Computed values

* amorphous indium gallium zinc oxide with an atomic ratio of In:Ga:Zn = 1:3:6, O atom (bonded to 4 Zn; 2.66 Å from the defect) at interstitial H (charge -1; as H on metal; nearest metals Zn at 1.7 Å, Ga at 1.7 Å, Zn at 2.5 Å, Zn at 2.9 Å and Zn at 3.1 Å): DFT (r2SCAN) (remark: not checked against measurements; a learned potential made the glass; usually not the lowest form at this charge; without the cell's charged background, about 0.2 eV higher per unit of positive charge; with the core hole its sign may differ) initial-state O 1s core-level binding energy shift relative to the O average in the defect-free film -0.12 eV, initial-state O 1s core-level binding energy shift relative to the same atom in the defect-free structure -0.12 eV
* amorphous ternary oxide containing gallium and zinc in a mole ratio of 1 to 1, O atom (neighbours Ga at 1.79 Å (which has 4 O), Ga at 1.84 Å (4 O), Zn at 2.00 Å (5 O); 3.18 Å from the defect) at an O vacancy holding one H (charge +1; as H on metal; the missing O was bonded to 2 Ga and 1 Zn; nearest metals Ga at 1.8 Å, Zn at 2.1 Å, Ga at 2.8 Å, Zn at 2.9 Å and Ga at 3.2 Å): DFT (r2SCAN) (remark: not checked against measurements; a learned potential made the glass; without the cell's charged background, about 0.2 eV higher per unit of positive charge; with the core hole its sign may differ) initial-state O 1s core-level binding energy shift relative to the O average in the defect-free film 0.43 eV, initial-state O 1s core-level binding energy shift relative to the same atom in the defect-free structure 0.27 eV
* InGaZnO4 (amorphous, low density, 5.24 g/cm³), O atom (bonded to 2 In, 1 Ga and 1 Zn; to 1 In, 1 Ga and 1 Zn without the defect; 3.53 Å from the defect) at an O vacancy with one H 2.5 Å away (charge -1; as H on metal; the missing O was bonded to 1 In and 2 Zn; the metals nearest to the vacant site are Zn at 1.2 Å, In at 1.9 Å, Zn at 2.8 Å, Ga at 3.1 Å and Ga at 3.4 Å): DFT (r2SCAN) (remark: not checked against measurements; a learned potential made the glass; metals trap two of the electrons, and in HSE06 such forms are almost never as stable as charge +1; without the cell's charged background, about 0.2 eV higher per unit of positive charge; with the core hole its sign may differ) initial-state O 1s core-level binding energy shift relative to the O average in the defect-free film 0.13 eV, initial-state O 1s core-level binding energy shift relative to the same atom in the defect-free structure 0.26 eV
* amorphous ternary oxide containing indium and zinc in a mole ratio of 1 to 3, O atom (bonded to 1 In and 3 Zn; 3.41 Å from the defect) at interstitial H (charge -1; as H on metal; nearest metals Zn at 1.6 Å, Zn at 1.9 Å, In at 2.2 Å, Zn at 3.0 Å and Zn at 3.1 Å): DFT (r2SCAN) (remark: not checked against measurements; a learned potential made the glass; usually not the lowest form at this charge; without the cell's charged background, about 0.2 eV higher per unit of positive charge; with the core hole its sign may differ) initial-state O 1s core-level binding energy shift relative to the O average in the defect-free film 0.21 eV, initial-state O 1s core-level binding energy shift relative to the same atom in the defect-free structure 0.03 eV
* amorphous ternary oxide containing indium and gallium in a mole ratio of 1 to 2, O atom (bonded to 3 Ga; 2.79 Å from the defect) at an O vacancy holding two H (charge 0; as two H on metals; the missing O was bonded to 3 Ga; nearest metals Ga at 1.9 Å, Ga at 2.3 Å, Ga at 2.7 Å, Ga at 3.0 Å and Ga at 3.3 Å): DFT (r2SCAN) (remark: not checked against measurements; a learned potential made the glass; includes a lasting rearrangement of the glass; with the core hole its sign may differ) initial-state O 1s core-level binding energy shift relative to the O average in the defect-free film -0.18 eV, initial-state O 1s core-level binding energy shift relative to the same atom in the defect-free structure -0.13 eV
* amorphous indium gallium zinc oxide with an atomic ratio of In:Ga:Zn = 3:1:2, O atom (bonded to 1 In, 1 Ga and 1 Zn; 3.88 Å from the defect) at interstitial H (charge -1; as H on metal; nearest metals In at 1.9 Å, In at 2.0 Å, Zn at 2.3 Å, Zn at 2.8 Å and In at 3.2 Å): DFT (r2SCAN) (remark: not checked against measurements; a learned potential made the glass; usually not the lowest form at this charge; without the cell's charged background, about 0.2 eV higher per unit of positive charge; with the core hole its sign may differ) initial-state O 1s core-level binding energy shift relative to the O average in the defect-free film -0.32 eV, initial-state O 1s core-level binding energy shift relative to the same atom in the defect-free structure -0.04 eV
* amorphous In-Ga-Zn oxide (In:Ga:Zn = 1:4:1), O atom (bonded to 3 Ga; 2.92 Å from the defect) at an O vacancy holding two H (charge 0; as two H on metals; the missing O was bonded to 1 In, 1 Ga and 1 Zn; nearest metals Ga at 1.7 Å, Zn at 2.1 Å, In at 2.3 Å, Ga at 3.3 Å and Ga at 3.7 Å): DFT (r2SCAN) (remark: not checked against measurements; a learned potential made the glass; with the core hole its sign may differ) initial-state O 1s core-level binding energy shift relative to the O average in the defect-free film 0.36 eV, initial-state O 1s core-level binding energy shift relative to the same atom in the defect-free structure 0.04 eV
* amorphous ternary oxide containing gallium and zinc in a mole ratio of 5 to 1, O atom (neighbours Ga at 1.82 Å (which has 4 O), Ga at 1.84 Å (4 O), Zn at 1.99 Å (4 O)), pristine structure from quench run 5: DFT (r2SCAN) (remark: not checked against measurements; a learned potential made the glass) initial-state O 1s core-level binding energy shift relative to the O average in the defect-free film -0.06 eV
* amorphous indium gallium zinc oxide with an atomic ratio of In:Ga:Zn = 3:1:1, O atom (bonded to 2 In and 1 Zn; 3.92 Å from the defect) at an O vacancy with one H 3.9 Å away (charge -1; as H on metal; the missing O was bonded to 2 In and 1 Zn; the metals nearest to the vacant site are Ga at 1.1 Å, Zn at 1.8 Å, Zn at 2.0 Å, In at 3.3 Å and Zn at 3.4 Å): DFT (r2SCAN) (remark: not checked against measurements; a learned potential made the glass; it may ionize in a larger cell; metals trap two of the electrons, and in HSE06 such forms are almost never as stable as charge +1; without the cell's charged background, about 0.2 eV higher per unit of positive charge; with the core hole its sign may differ) initial-state O 1s core-level binding energy shift relative to the O average in the defect-free film -0.30 eV, initial-state O 1s core-level binding energy shift relative to the same atom in the defect-free structure 0.08 eV
* amorphous indium gallium zinc oxide with an atomic ratio of In:Ga:Zn = 1:3:2, O atom (bonded to 2 Ga and 1 Zn; 2.86 Å from the defect) at an O vacancy (charge 0; the missing O was bonded to 2 Ga and 1 Zn; nearest metals Ga at 1.5 Å, Ga at 1.6 Å, Zn at 1.9 Å, Ga at 3.5 Å and Zn at 3.5 Å): DFT (r2SCAN) (remark: not checked against measurements; a learned potential made the glass; with the core hole its sign may differ) initial-state O 1s core-level binding energy shift relative to the O average in the defect-free film 0.11 eV, initial-state O 1s core-level binding energy shift relative to the same atom in the defect-free structure -0.01 eV
* amorphous ternary oxide containing indium and zinc in a mole ratio of 1 to 5, O atom (bonded to 4 Zn; 3.68 Å from the defect) at interstitial H (charge -1; as H on metal; nearest metals Zn at 1.7 Å, Zn at 1.8 Å, Zn at 2.2 Å, Zn at 2.7 Å and Zn at 2.7 Å): DFT (r2SCAN) (remark: not checked against measurements; a learned potential made the glass; usually not the lowest form at this charge; without the cell's charged background, about 0.2 eV higher per unit of positive charge; with the core hole its sign may differ) initial-state O 1s core-level binding energy shift relative to the O average in the defect-free film -0.25 eV, initial-state O 1s core-level binding energy shift relative to the same atom in the defect-free structure -0.10 eV
* amorphous ternary oxide containing indium and gallium in a mole ratio of 1 to 5, O atom (bonded to 3 Ga; 3.47 Å from the defect) at an O vacancy (charge +2; the missing O was bonded to 3 Ga; nearest metals Ga at 1.9 Å, Ga at 1.9 Å, Ga at 2.0 Å, Ga at 3.5 Å and Ga at 3.6 Å): DFT (r2SCAN) (remark: not checked against measurements; a learned potential made the glass; without the cell's charged background, about 0.2 eV higher per unit of positive charge; with the core hole its sign may differ) initial-state O 1s core-level binding energy shift relative to the O average in the defect-free film 0.28 eV, initial-state O 1s core-level binding energy shift relative to the same atom in the defect-free structure -0.17 eV
* amorphous ternary oxide containing gallium and zinc in a mole ratio of 1 to 5, O atom (bonded to 4 Zn; 2.97 Å from the defect) at an O vacancy holding one H (charge -1; as H on metal; the missing O was bonded to 4 Zn; nearest metals Zn at 1.6 Å, Zn at 1.7 Å, Zn at 1.7 Å, Zn at 2.2 Å and Zn at 3.5 Å): DFT (r2SCAN) (remark: not checked against measurements; a learned potential made the glass; metals trap two of the electrons, and in HSE06 such forms are almost never as stable as charge +1; without the cell's charged background, about 0.2 eV higher per unit of positive charge; with the core hole its sign may differ) initial-state O 1s core-level binding energy shift relative to the O average in the defect-free film -0.12 eV, initial-state O 1s core-level binding energy shift relative to the same atom in the defect-free structure -0.08 eV
* amorphous In-Ga-Zn oxide (In:Ga:Zn = 10:1:1), O atom (bonded to 4 In; 3.55 Å from the defect) at an O vacancy (charge 0; the missing O was bonded to 3 In; nearest metals In at 2.1 Å, In at 2.2 Å, In at 2.8 Å, In at 3.6 Å and In at 3.6 Å): DFT (r2SCAN) (remark: not checked against measurements; a learned potential made the glass; it may ionize in a larger cell; includes a lasting rearrangement of the glass; with the core hole its sign may differ) initial-state O 1s core-level binding energy shift relative to the O average in the defect-free film 0.43 eV, initial-state O 1s core-level binding energy shift relative to the same atom in the defect-free structure 0.62 eV
* amorphous In-Ga-Zn oxide (In:Ga:Zn = 2:3:1), O atom (bonded to 2 In and 1 Ga; 3.57 Å from the defect) at an O vacancy holding one H (charge -1; as H on metal; the missing O was bonded to 3 In; nearest metals In at 1.8 Å, In at 2.3 Å, In at 2.5 Å, Zn at 2.9 Å and Ga at 3.0 Å): DFT (r2SCAN) (remark: not checked against measurements; a learned potential made the glass; metals trap two of the electrons, and in HSE06 such forms are almost never as stable as charge +1; without the cell's charged background, about 0.2 eV higher per unit of positive charge; with the core hole its sign may differ) initial-state O 1s core-level binding energy shift relative to the O average in the defect-free film -0.28 eV, initial-state O 1s core-level binding energy shift relative to the same atom in the defect-free structure -0.28 eV
* amorphous ternary oxide containing gallium and zinc in a mole ratio of 1 to 2, O atom (bonded to 1 Ga and 3 Zn; 3.72 Å from the defect) at an O vacancy (charge +2; the missing O was bonded to 1 Ga and 2 Zn; nearest metals Zn at 1.8 Å, Ga at 1.9 Å, Zn at 2.2 Å, Ga at 3.1 Å and Zn at 3.4 Å): DFT (r2SCAN) (remark: not checked against measurements; a learned potential made the glass; includes a lasting rearrangement of the glass; without the cell's charged background, about 0.2 eV higher per unit of positive charge; with the core hole its sign may differ) initial-state O 1s core-level binding energy shift relative to the O average in the defect-free film -0.10 eV, initial-state O 1s core-level binding energy shift relative to the same atom in the defect-free structure -0.10 eV
* amorphous indium gallium zinc oxide with an atomic ratio of In:Ga:Zn = 5:1:6, O atom (bonded to 1 In and 3 Zn; 3.81 Å from the defect) at interstitial H (charge -1; as a hydroxyl; nearest metals Zn at 2.3 Å, Zn at 2.6 Å, In at 2.7 Å, In at 2.9 Å and In at 2.9 Å): DFT (r2SCAN) (remark: not checked against measurements; a learned potential made the glass; it may ionize in a larger cell; metals trap two of the electrons, and in HSE06 such forms are almost never as stable as charge +1; includes a lasting rearrangement of the glass; without the cell's charged background, about 0.2 eV higher per unit of positive charge; with the core hole its sign may differ) initial-state O 1s core-level binding energy shift relative to the O average in the defect-free film 0.53 eV, initial-state O 1s core-level binding energy shift relative to the same atom in the defect-free structure -0.18 eV
* amorphous ternary oxide containing indium and gallium in a mole ratio of 2 to 1, O atom (neighbours In at 2.09 Å (which has 6 O), In at 2.19 Å (6 O), In at 2.20 Å (6 O), In at 2.30 Å (5 O); 2.88 Å from the defect) at an O vacancy (charge +2; the missing O was bonded to 4 In; nearest metals In at 1.8 Å, In at 2.3 Å, In at 2.5 Å, In at 2.8 Å and Ga at 3.5 Å): DFT (r2SCAN) (remark: not checked against measurements; a learned potential made the glass; includes a lasting rearrangement of the glass; without the cell's charged background, about 0.2 eV higher per unit of positive charge; with the core hole its sign may differ) initial-state O 1s core-level binding energy shift relative to the O average in the defect-free film 0.37 eV, initial-state O 1s core-level binding energy shift relative to the same atom in the defect-free structure 0.78 eV
* amorphous ternary oxide containing indium and zinc in a mole ratio of 5 to 1, O atom (bonded to 3 In; 3.28 Å from the defect) at interstitial H (charge -1; as H on metal; nearest metals In at 1.9 Å, In at 2.0 Å, Zn at 2.7 Å, In at 3.2 Å and In at 3.4 Å): DFT (r2SCAN) (remark: not checked against measurements; a learned potential made the glass; usually not the lowest form at this charge; without the cell's charged background, about 0.2 eV higher per unit of positive charge; with the core hole its sign may differ) initial-state O 1s core-level binding energy shift relative to the O average in the defect-free film -0.09 eV, initial-state O 1s core-level binding energy shift relative to the same atom in the defect-free structure 0.12 eV
* amorphous ternary oxide containing gallium and zinc in a mole ratio of 2 to 1, O atom (bonded to 1 Ga and 2 Zn; 2.45 Å from the defect) at an O vacancy with one H 2.0 Å away (charge -1; as H on metal; the missing O was bonded to 2 Ga and 2 Zn; the metals nearest to the vacant site are Ga at 1.5 Å, Zn at 1.6 Å, Ga at 2.0 Å, Zn at 2.7 Å and Zn at 2.8 Å): DFT (r2SCAN) (remark: not checked against measurements; a learned potential made the glass; metals trap two of the electrons; without the cell's charged background, about 0.2 eV higher per unit of positive charge; with the core hole its sign may differ) initial-state O 1s core-level binding energy shift relative to the O average in the defect-free film -0.45 eV, initial-state O 1s core-level binding energy shift relative to the same atom in the defect-free structure 0.17 eV
* amorphous In2O3, O atom (bonded to 4 In; 3.88 Å from the defect) at interstitial H (charge -1; as a hydroxyl; nearest metals In at 2.4 Å, In at 2.5 Å, In at 2.7 Å, In at 2.9 Å and In at 2.9 Å): DFT (r2SCAN) (remark: not checked against measurements; a learned potential made the glass; it may ionize in a larger cell; metals trap two of the electrons, and in HSE06 such forms are almost never as stable as charge +1; includes a lasting rearrangement of the glass; without the cell's charged background, about 0.2 eV higher per unit of positive charge; with the core hole its sign may differ) initial-state O 1s core-level binding energy shift relative to the O average in the defect-free film 0.25 eV, initial-state O 1s core-level binding energy shift relative to the same atom in the defect-free structure 0.21 eV
* amorphous ternary oxide containing indium and zinc in a mole ratio of 2 to 1, O atom (bonded to 4 In; 3.49 Å from the defect) at interstitial H (charge -1; as a hydroxyl; nearest metals Zn at 2.4 Å, In at 2.6 Å, In at 2.7 Å, Zn at 2.8 Å and In at 2.9 Å): DFT (r2SCAN) (remark: not checked against measurements; a learned potential made the glass; it may ionize in a larger cell; metals trap two of the electrons, and in HSE06 such forms are almost never as stable as charge +1; includes a lasting rearrangement of the glass; without the cell's charged background, about 0.2 eV higher per unit of positive charge; with the core hole its sign may differ) initial-state O 1s core-level binding energy shift relative to the O average in the defect-free film -0.18 eV, initial-state O 1s core-level binding energy shift relative to the same atom in the defect-free structure 0.19 eV
* amorphous indium gallium zinc oxide with an atomic ratio of In:Ga:Zn = 5:1:3, O atom (bonded to 2 In and 2 Zn; to 2 In and 1 Zn without the defect; 3.69 Å from the defect) at interstitial H (charge -1; as a hydroxyl; nearest metals Zn at 2.4 Å, Zn at 2.5 Å, In at 2.7 Å, In at 3.0 Å and Zn at 3.1 Å): DFT (r2SCAN) (remark: not checked against measurements; a learned potential made the glass; it may ionize in a larger cell; metals trap two of the electrons, and in HSE06 such forms are almost never as stable as charge +1; without the cell's charged background, about 0.2 eV higher per unit of positive charge; with the core hole its sign may differ) initial-state O 1s core-level binding energy shift relative to the O average in the defect-free film 0.18 eV, initial-state O 1s core-level binding energy shift relative to the same atom in the defect-free structure 0.57 eV
* amorphous ternary oxide containing indium and zinc in a mole ratio of 1 to 2, O atom (bonded to 1 In and 3 Zn; 3.11 Å from the defect) at an O vacancy (charge 0; the missing O was bonded to 2 In and 2 Zn; nearest metals In at 1.8 Å, Zn at 1.8 Å, Zn at 2.5 Å, In at 2.7 Å and Zn at 3.1 Å): DFT (r2SCAN) (remark: not checked against measurements; a learned potential made the glass; with the core hole its sign may differ) initial-state O 1s core-level binding energy shift relative to the O average in the defect-free film -0.16 eV, initial-state O 1s core-level binding energy shift relative to the same atom in the defect-free structure 0.18 eV
* amorphous indium gallium zinc oxide with an atomic ratio of In:Ga:Zn = 4:1:1, O atom (bonded to 2 In and 2 Zn; 2.76 Å from the defect) at interstitial H (charge -1; as H on metal; nearest metals In at 1.8 Å, In at 2.1 Å, Zn at 3.0 Å, In at 3.1 Å and In at 3.4 Å): DFT (r2SCAN) (remark: not checked against measurements; a learned potential made the glass; usually not the lowest form at this charge; without the cell's charged background, about 0.2 eV higher per unit of positive charge; with the core hole its sign may differ) initial-state O 1s core-level binding energy shift relative to the O average in the defect-free film -0.14 eV, initial-state O 1s core-level binding energy shift relative to the same atom in the defect-free structure -0.41 eV
* amorphous indium gallium zinc oxide with an atomic ratio of In:Ga:Zn = 3:2:1, O atom (bonded to 3 In and 1 Ga; 3.38 Å from the defect) at an O vacancy holding one H (charge +1; as H on metal; the missing O was bonded to 1 In, 1 Ga and 1 Zn; nearest metals Ga at 1.8 Å, Zn at 1.9 Å, In at 2.3 Å, Ga at 3.2 Å and Ga at 3.5 Å): DFT (r2SCAN) (remark: not checked against measurements; a learned potential made the glass; without the cell's charged background, about 0.2 eV higher per unit of positive charge; with the core hole its sign may differ) initial-state O 1s core-level binding energy shift relative to the O average in the defect-free film 0.16 eV, initial-state O 1s core-level binding energy shift relative to the same atom in the defect-free structure -0.09 eV
* amorphous ternary oxide containing indium and gallium in a mole ratio of 1 to 1, O atom (bonded to 2 In and 1 Ga; 3.59 Å from the defect) at an O vacancy (charge +2; the missing O was bonded to 1 In and 2 Ga; nearest metals Ga at 1.9 Å, Ga at 2.1 Å, In at 2.4 Å, In at 3.4 Å and In at 3.6 Å): DFT (r2SCAN) (remark: not checked against measurements; a learned potential made the glass; without the cell's charged background, about 0.2 eV higher per unit of positive charge; with the core hole its sign may differ) initial-state O 1s core-level binding energy shift relative to the O average in the defect-free film -0.38 eV, initial-state O 1s core-level binding energy shift relative to the same atom in the defect-free structure 0.02 eV
* amorphous In-Ga oxide (In:Ga = 3:1), O atom (bonded to 3 In and 1 Ga; 2.57 Å from the defect) at an O vacancy holding two H (charge +2; as one H on metal and a hydroxyl; the missing O was bonded to 2 In and 2 Ga; nearest metals Ga at 1.8 Å, In at 2.4 Å, Ga at 2.4 Å, In at 2.4 Å and Ga at 3.4 Å): DFT (r2SCAN) (remark: not checked against measurements; a learned potential made the glass; without the cell's charged background, about 0.2 eV higher per unit of positive charge; with the core hole its sign may differ) initial-state O 1s core-level binding energy shift relative to the O average in the defect-free film -0.05 eV, initial-state O 1s core-level binding energy shift relative to the same atom in the defect-free structure -0.02 eV
* amorphous In-Ga-Zn oxide (In:Ga:Zn = 2:1:3), O atom (bonded to 1 In, 1 Ga and 2 Zn; to 1 In, 1 Ga and 3 Zn without the defect; 3.12 Å from the defect) at an O vacancy holding two H (charge +2; as one H on metal and a hydroxyl; the missing O was bonded to 2 In and 2 Zn; nearest metals In at 2.1 Å, In at 2.2 Å, Zn at 2.6 Å, Zn at 3.1 Å and Zn at 3.2 Å): DFT (r2SCAN) (remark: not checked against measurements; a learned potential made the glass; without the cell's charged background, about 0.2 eV higher per unit of positive charge; with the core hole its sign may differ) initial-state O 1s core-level binding energy shift relative to the O average in the defect-free film 0.60 eV, initial-state O 1s core-level binding energy shift relative to the same atom in the defect-free structure 0.10 eV
* amorphous In-Ga-Zn oxide (In:Ga:Zn = 1:2:1), O atom (bonded to 2 Ga and 1 Zn; to 2 Ga and 2 Zn without the defect; 2.77 Å from the defect) at interstitial H (charge -1; as H on metal; nearest metals Ga at 1.6 Å, Zn at 2.2 Å, Zn at 2.6 Å, Ga at 3.1 Å and Ga at 3.2 Å): DFT (r2SCAN) (remark: not checked against measurements; a learned potential made the glass; usually not the lowest form at this charge; includes a lasting rearrangement of the glass; without the cell's charged background, about 0.2 eV higher per unit of positive charge; with the core hole its sign may differ) initial-state O 1s core-level binding energy shift relative to the O average in the defect-free film -0.41 eV, initial-state O 1s core-level binding energy shift relative to the same atom in the defect-free structure -0.56 eV
* amorphous In-Ga-Zn oxide (In:Ga:Zn = 1:1:2), O atom (bonded to 1 In, 1 Ga and 2 Zn; 2.39 Å from the defect) at an O vacancy with one H 3.1 Å away (charge -1; as H on metal; the missing O was bonded to 1 In, 1 Ga and 2 Zn; the metals nearest to the vacant site are In at 1.7 Å, In at 2.1 Å, Zn at 2.2 Å, Ga at 2.7 Å and Zn at 3.2 Å): DFT (r2SCAN) (remark: not checked against measurements; a learned potential made the glass; metals trap two of the electrons, and in HSE06 such forms are almost never as stable as charge +1; includes a lasting rearrangement of the glass; without the cell's charged background, about 0.2 eV higher per unit of positive charge; with the core hole its sign may differ) initial-state O 1s core-level binding energy shift relative to the O average in the defect-free film -0.23 eV, initial-state O 1s core-level binding energy shift relative to the same atom in the defect-free structure 0.34 eV